D019 Co3Pt (space group P63/mmc), double counting: fixed, bands: r2scan, kelvin: 300 by r²SCAN+DMFT at 300 K with a fixed double counting, paramagnetic, with an assumed rate for phonons -> DMFT resistivity in the paramagnetic state at 300 K 25 μΩ·cm